Computed values

## RbLiNb$_2$O$_6$ in R32, No. 155
DFT (PBEsol) results
density ρ: 5.050 g/cm^3
average nearest-neighbor distance: 2.101 Å
cell parameter a: 5.554 Å
c lattice constant: 13.82 Å
Rb-site bond length averaged over the 12 nearest neighbours: 2.804 Å

## SbNbO$_4$ in P2$_1$/c, No. 14
DFT (r2SCAN) results
density ρ: 5.504 g/cm^3
average nearest-neighbor distance: 1.915 Å
cell parameter a: 7.618 Å
lattice constant b: 5.383 Å
c lattice constant: 8.360 Å
lattice angle β of the conventional cell: 101.2 degrees
measured: SbNbO4 (stibiocolumbite, Pna21): density = 5.68 g/cm³

## AsNbS$_4$ in P$\bar{6}$m2, No. 187
PBE+D3(BJ) results
density ρ: 4.300 g/cm^3
average nearest-neighbor distance: 2.491 Å
cell parameter a: 3.303 Å
c lattice constant: 12.10 Å
As-site bond length averaged over the 6 nearest neighbours: 2.516 Å

## Sn$_2$AuIn in Fm$\bar{3}$m, No. 225
DFT (PBE) results
density ρ: 9.161 g/cm^3
average nearest-neighbor distance: 3.186 Å
cell parameter a: 7.357 Å
Sn-site bond length averaged over the 8 nearest neighbours: 3.186 Å

## LuSBr in Pmmn, No. 59
rev-vdW-DF2 results
density ρ: 5.784 g/cm^3
average nearest-neighbor distance: 2.683 Å
cell parameter a: 3.922 Å
lattice constant b: 5.257 Å
c lattice constant: 7.990 Å
Lu-site bond length averaged over the 6 nearest neighbours: 2.691 Å
measured: density = 5.67 g/cm³ (FeOCl type, X-ray density)

## PbC in P$\bar{6}$m2, No. 187
DFT (LDA) results
density ρ: 11.16 g/cm^3
average nearest-neighbor distance: 2.544 Å
cell parameter a: 3.448 Å
c lattice constant: 3.168 Å
min. NN distance for Pb: 2.544 Å

## alpha-NiS in P63/mmc, started as P63/mmc
DFT (PBE) results
density ρ: 5.631 g/cm^3
average nearest-neighbor distance: 2.378 Å
cell parameter a: 3.451 Å
c lattice constant: 5.190 Å
min. NN distance for Ni: 2.378 Å
measured: density = 5.5 g/cm³ (NiAs type), a = 3.427, c = 5.311 Å (NiAs type)

## beta-CoAl
DFT (PBE) results
density ρ: 6.117 g/cm^3
average nearest-neighbor distance: 2.474 Å
cell parameter a: 2.857 Å
Al-site bond length averaged over the 8 nearest neighbours: 2.474 Å
measured: density = 6.14 g/cm³ (B2, from lattice parameters), a = 2.87 Å (β, cP2)